{"compound": "amorphous oxide of Ga and Zn in the atomic ratio 1:5", "system": "O atom (bonded to 1 Ga and 3 Zn; to 1 Ga and 2 Zn without the defect; 2.74 Å from the defect) at an O vacancy holding two H (charge 0; as two H on metals; the missing O was bonded to 1 Ga and 3 Zn; nearest metals Ga at 1.6 Å, Zn at 2.1 Å, Zn at 2.2 Å, Zn at 3.0 Å and Zn at 3.5 Å)", "method": "LAK on r2SCAN geometries", "remark": "such values missed their lab check; a learned potential made the glass; includes a lasting rearrangement of the glass", "¹⁷O quadrupole coupling C_Q (eQV_zz/h) [MHz]": -1.09}
{"compound": "a-InGaZnO (In:Ga:Zn = 10:1:1)", "system": "O atom (bonded to 4 In; 3.44 Å from the defect) at an O vacancy (charge 0; the missing O was bonded to 2 In and 1 Ga; nearest metals In at 1.7 Å, Ga at 1.8 Å, In at 2.6 Å, Zn at 3.7 Å and Ga at 3.8 Å)", "method": "LAK on r2SCAN geometries", "remark": "such values missed their lab check; a learned potential made the glass; the sign means little, as η is near 1", "¹⁷O quadrupole coupling C_Q (eQV_zz/h) [MHz]": 2.46}
{"compound": "amorphous oxide of In and Zn in the atomic ratio 5:1", "system": "O atom (bonded to 3 In; 3.06 Å from the defect) at interstitial H (charge +1; as a hydroxyl; nearest metals Zn at 2.4 Å, In at 2.6 Å, In at 2.7 Å, In at 2.8 Å and Zn at 2.8 Å)", "method": "HSE06 on r2SCAN geometries", "remark": "such values missed their lab check; a learned potential made the glass; the sign means little, as η is near 1", "¹⁷O quadrupole coupling C_Q (eQV_zz/h) [MHz]": 3.19}
{"compound": "a-InGaZnO (In:Ga:Zn = 3:2:1)", "system": "O atom (bonded to 1 In, 1 Ga and 1 Zn; 2.86 Å from the defect) at an O vacancy (charge +2; the missing O was bonded to 2 In, 1 Ga and 1 Zn; nearest metals In at 2.4 Å, In at 2.5 Å, Ga at 2.6 Å, Zn at 2.9 Å and Zn at 3.0 Å)", "method": "r2SCAN meta-GGA", "remark": "such values missed their lab check; a learned potential made the glass", "¹⁷O quadrupole coupling C_Q (eQV_zz/h) [MHz]": 5.07, "quadrupolar asymmetry": 0.43}
{"compound": "a-InGaZnO (In:Ga:Zn = 2:3:1)", "system": "O atom (bonded to 2 In, 1 Ga and 1 Zn; 2.44 Å from the defect) at an O vacancy with one H 5.5 Å away (charge +1; as H on metal; the missing O was bonded to 1 In and 2 Ga; the metals nearest to the vacant site are Ga at 1.8 Å, Ga at 2.1 Å, In at 2.3 Å, Ga at 2.8 Å and Ga at 3.3 Å)", "method": "LAK on r2SCAN geometries", "remark": "such values missed their lab check; a learned potential made the glass", "¹⁷O quadrupole coupling C_Q (eQV_zz/h) [MHz]": -1.44}
{"compound": "a-InGaZnO (In:Ga:Zn = 1:3:6)", "system": "O atom (bonded to 1 Ga and 3 Zn; 3.71 Å from the defect) at an O vacancy with one H 3.6 Å away (charge -1; as H on metal; the missing O was bonded to 4 Zn; the metals nearest to the vacant site are Zn at 1.6 Å, In at 1.6 Å, Zn at 1.9 Å, Zn at 3.3 Å and Zn at 3.5 Å)", "method": "LAK on r2SCAN geometries", "remark": "such values missed their lab check; a learned potential made the glass; metals trap two of the electrons, and in HSE06 such forms are almost never as stable as charge +1", "¹⁷O quadrupole coupling C_Q (eQV_zz/h) [MHz]": 2.41}
{"compound": "a-InGaZnO (In:Ga:Zn = 5:1:3)", "system": "O atom (bonded to 2 In and 2 Zn; 3.65 Å from the defect) at an O vacancy with one H 3.8 Å away (charge -1; as H on metal; the missing O was bonded to 1 Ga and 2 Zn; the metals nearest to the vacant site are In at 1.6 Å, In at 1.8 Å, Zn at 1.9 Å, Zn at 3.5 Å and In at 3.6 Å)", "method": "LAK on r2SCAN geometries", "remark": "such values missed their lab check; a learned potential made the glass; it may ionize in a larger cell; metals trap two of the electrons, and in HSE06 such forms are almost never as stable as charge +1", "¹⁷O quadrupole coupling C_Q (eQV_zz/h) [MHz]": 0.73}
{"compound": "amorphous In-Ga oxide (In:Ga = 1:5)", "system": "O atom (bonded to 3 Ga; 3.53 Å from the defect) at an O vacancy with two H 4.2 and 7.2 Å away (charge +2; as one H on metal and a hydroxyl; the missing O was bonded to 3 Ga; the metals nearest to the vacant site are Ga at 1.9 Å, Ga at 2.2 Å, Ga at 2.3 Å, Ga at 3.0 Å and Ga at 3.0 Å)", "method": "HSE06 on r2SCAN geometries", "remark": "such values missed their lab check; a learned potential made the glass", "¹⁷O quadrupole coupling C_Q (eQV_zz/h) [MHz]": 5.68}
{"compound": "amorphous oxide of In and Ga in the atomic ratio 1:2", "system": "O atom (bonded to 1 In and 3 Ga; 2.91 Å from the defect) at an O vacancy holding one H (charge +1; as H on metal; the missing O was bonded to 3 In and 1 Ga; nearest metals Ga at 1.9 Å, In at 2.1 Å, In at 2.3 Å, In at 2.7 Å and In at 3.6 Å)", "method": "HSE06 on r2SCAN geometries", "remark": "such values missed their lab check; a learned potential made the glass; the sign means little, as η is near 1", "¹⁷O quadrupole coupling C_Q (eQV_zz/h) [MHz]": -4.27}
{"compound": "amorphous In-Ga-Zn oxide (In:Ga:Zn = 2:1:3)", "system": "O atom (bonded to 3 In and 1 Zn at 2.12 to 2.25 Å), defect-free, quenched sample 6", "method": "r2SCAN with semicore states", "remark": "such values missed their lab check; a learned potential made the glass", "¹⁷O quadrupole coupling C_Q (eQV_zz/h) [MHz]": -2.30}
{"compound": "amorphous In-Ga oxide (In:Ga = 3:1)", "system": "O atom (bonded to 4 In at 2.12 to 2.39 Å), defect-free, quenched sample 5", "method": "LAK on r2SCAN geometries", "remark": "such values missed their lab check; a learned potential made the glass", "¹⁷O quadrupole coupling C_Q (eQV_zz/h) [MHz]": 1.02}
{"compound": "a-InGaZnO (In:Ga:Zn = 1:4:1)", "system": "O atom (bonded to 3 Ga at 1.86 to 1.91 Å), defect-free, quenched sample 3", "method": "LAK on r2SCAN geometries", "remark": "such values missed their lab check; a learned potential made the glass", "¹⁷O quadrupole coupling C_Q (eQV_zz/h) [MHz]": 4.95}
{"compound": "amorphous Ga-Zn oxide (Ga:Zn = 2:1)", "system": "O atom (bonded to 3 Ga; 2.63 Å from the defect) at an O vacancy holding two H (charge +2; as one H on metal and a hydroxyl; the missing O was bonded to 2 Ga and 1 Zn; nearest metals Zn at 1.7 Å, Ga at 1.8 Å, Ga at 3.1 Å, Ga at 3.3 Å and Ga at 3.3 Å)", "method": "r2SCAN meta-GGA", "remark": "such values missed their lab check; a learned potential made the glass; includes a lasting rearrangement of the glass", "¹⁷O quadrupole coupling C_Q (eQV_zz/h) [MHz]": 4.53, "quadrupolar asymmetry": 0.64}
{"compound": "amorphous Ga-Zn oxide (Ga:Zn = 1:1)", "system": "O atom (bonded to 2 Ga and 1 Zn; 2.93 Å from the defect) at interstitial H (charge -1; as a hydroxyl; nearest metals Zn at 2.4 Å, Ga at 2.5 Å, Ga at 2.6 Å, Zn at 2.6 Å and Ga at 2.9 Å)", "method": "r2SCAN meta-GGA", "remark": "such values missed their lab check; a learned potential made the glass; metals trap two of the electrons", "¹⁷O quadrupole coupling C_Q (eQV_zz/h) [MHz]": 4.85, "quadrupolar asymmetry": 0.65}
{"compound": "amorphous oxide of In and Ga in the atomic ratio 1:1", "system": "O atom (bonded to 2 In and 1 Ga; to 3 In and 1 Ga without the defect; 3.33 Å from the defect) at interstitial H (charge -1; as a hydroxyl; nearest metals In at 2.4 Å, Ga at 2.6 Å, In at 2.8 Å, Ga at 3.1 Å and Ga at 3.3 Å)", "method": "HSE06 on r2SCAN geometries", "remark": "such values missed their lab check; a learned potential made the glass; metals trap two of the electrons, and in HSE06 such forms are almost never as stable as charge +1", "¹⁷O quadrupole coupling C_Q (eQV_zz/h) [MHz]": 5.76}
{"compound": "amorphous oxide of Ga and Zn in the atomic ratio 5:1", "system": "O atom (bonded to 2 Ga and 1 Zn; 3.58 Å from the defect) at interstitial H (charge -1; as a hydroxyl; nearest metals Ga at 2.3 Å, Ga at 2.5 Å, Ga at 2.6 Å, Zn at 2.7 Å and Ga at 2.9 Å)", "method": "LAK on r2SCAN geometries", "remark": "such values missed their lab check; a learned potential made the glass; metals trap two of the electrons; the sign means little, as η is near 1", "¹⁷O quadrupole coupling C_Q (eQV_zz/h) [MHz]": 4.04}
{"compound": "amorphous InGaZnO4", "system": "O atom (bonded to 1 In, 1 Ga and 1 Zn; 2.62 Å from the defect) at an O vacancy with one H 4.1 Å away (charge -1; as H on metal; the missing O was bonded to 2 Ga and 1 Zn; the metals nearest to the vacant site are In at 2.0 Å, In at 2.1 Å, In at 2.4 Å, Ga at 2.8 Å and Ga at 3.5 Å)", "method": "r2SCAN meta-GGA", "remark": "such values missed their lab check; a learned potential made the glass; it may ionize in a larger cell; metals trap two of the electrons, and in HSE06 such forms are almost never as stable as charge +1", "¹⁷O quadrupole coupling C_Q (eQV_zz/h) [MHz]": 6.16, "quadrupolar asymmetry": 0.20}
{"compound": "amorphous oxide of Ga and Zn in the atomic ratio 1:2", "system": "O atom (bonded to 1 Ga and 3 Zn; 2.78 Å from the defect) at an O vacancy with one H 3.8 Å away (charge -1; as H on metal; the missing O was bonded to 2 Ga and 1 Zn; the metals nearest to the vacant site are Zn at 1.7 Å, Ga at 1.8 Å, Zn at 2.1 Å, Zn at 2.4 Å and Zn at 2.8 Å)", "method": "HSE06 on r2SCAN geometries", "remark": "such values missed their lab check; a learned potential made the glass; metals trap two of the electrons, and in HSE06 such forms are almost never as stable as charge +1", "¹⁷O quadrupole coupling C_Q (eQV_zz/h) [MHz]": -1.84}
{"compound": "amorphous oxide of In and Zn in the atomic ratio 2:1", "system": "O atom (bonded to 3 In at 2.10 to 2.18 Å), defect-free, quenched sample 8", "method": "LAK on r2SCAN geometries", "remark": "such values missed their lab check; a learned potential made the glass", "¹⁷O quadrupole coupling C_Q (eQV_zz/h) [MHz]": 4.12}
{"compound": "amorphous oxide of In and Ga in the atomic ratio 2:1", "system": "O atom (bonded to 1 In and 2 Ga at 1.84 to 2.09 Å), defect-free, quenched sample 4", "method": "LAK on r2SCAN geometries", "remark": "such values missed their lab check; a learned potential made the glass", "¹⁷O quadrupole coupling C_Q (eQV_zz/h) [MHz]": 4.21}
{"compound": "Ga2O3 with an amorphous structure", "system": "O atom (bonded to 3 Ga; to 4 Ga without the defect; 2.88 Å from the defect) at interstitial H (charge -1; as H on metal; nearest metals Ga at 1.5 Å, Ga at 2.5 Å, Ga at 2.8 Å, Ga at 3.2 Å and Ga at 3.4 Å)", "method": "LAK on r2SCAN geometries", "remark": "such values missed their lab check; a learned potential made the glass; usually not the lowest form at this charge", "¹⁷O quadrupole coupling C_Q (eQV_zz/h) [MHz]": 4.56}
{"compound": "a-InGaZnO (In:Ga:Zn = 4:2:3)", "system": "O atom (bonded to 2 In and 1 Ga; 3.62 Å from the defect) at an O vacancy holding one H (charge -1; as H on metal; the missing O was bonded to 2 In and 2 Zn; nearest metals In at 1.7 Å, In at 2.1 Å, Zn at 2.3 Å, Zn at 2.3 Å and In at 3.2 Å)", "method": "LAK on r2SCAN geometries", "remark": "such values missed their lab check; a learned potential made the glass; metals trap two of the electrons, and in HSE06 such forms are almost never as stable as charge +1", "¹⁷O quadrupole coupling C_Q (eQV_zz/h) [MHz]": -3.27}
{"compound": "amorphous oxide of In and Zn in the atomic ratio 1:3", "system": "O atom (bonded to 1 In and 3 Zn; 3.80 Å from the defect) at an O vacancy (charge 0; the missing O was bonded to 3 In and 1 Zn; nearest metals In at 1.8 Å, In at 2.0 Å, Zn at 2.5 Å, In at 2.7 Å and In at 3.5 Å)", "method": "r2SCAN meta-GGA", "remark": "such values missed their lab check; a learned potential made the glass; it may ionize in a larger cell", "¹⁷O quadrupole coupling C_Q (eQV_zz/h) [MHz]": 3.72, "quadrupolar asymmetry": 0.79}
{"compound": "a-InGaZnO (In:Ga:Zn = 1:1:2)", "system": "O atom (bonded to 1 Ga and 3 Zn at 1.85 to 2.15 Å), defect-free, quenched sample 8", "method": "LAK on r2SCAN geometries", "remark": "such values missed their lab check; a learned potential made the glass", "¹⁷O quadrupole coupling C_Q (eQV_zz/h) [MHz]": 2.55}
{"compound": "amorphous oxide of In and Zn in the atomic ratio 1:2", "system": "O atom (bonded to 3 In and 1 Zn; to 3 In without the defect; 2.61 Å from the defect) at interstitial H (charge -1; as a hydroxyl; nearest metals Zn at 2.4 Å, Zn at 2.5 Å, In at 2.9 Å, Zn at 3.0 Å and In at 3.1 Å)", "method": "LAK on r2SCAN geometries", "remark": "such values missed their lab check; a learned potential made the glass; it may ionize in a larger cell; metals trap two of the electrons, and in HSE06 such forms are almost never as stable as charge +1; includes a lasting rearrangement of the glass; the sign means little, as η is near 1", "¹⁷O quadrupole coupling C_Q (eQV_zz/h) [MHz]": -3.66}
{"compound": "amorphous In-Ga-Zn oxide (In:Ga:Zn = 3:1:1)", "system": "O atom (bonded to 2 In and 1 Zn at 1.93 to 2.08 Å), defect-free, quenched sample 7", "method": "LAK on r2SCAN geometries", "remark": "such values missed their lab check; a learned potential made the glass", "¹⁷O quadrupole coupling C_Q (eQV_zz/h) [MHz]": 4.20}
{"compound": "amorphous oxide of In and Zn in the atomic ratio 1:5", "system": "O atom (bonded to 2 In and 2 Zn; 3.04 Å from the defect) at an O vacancy (charge 0; the missing O was bonded to 4 Zn; nearest metals Zn at 1.6 Å, Zn at 1.8 Å, Zn at 1.8 Å, Zn at 2.2 Å and Zn at 2.7 Å)", "method": "LAK on r2SCAN geometries", "remark": "such values missed their lab check; a learned potential made the glass; it may ionize in a larger cell", "¹⁷O quadrupole coupling C_Q (eQV_zz/h) [MHz]": 2.30}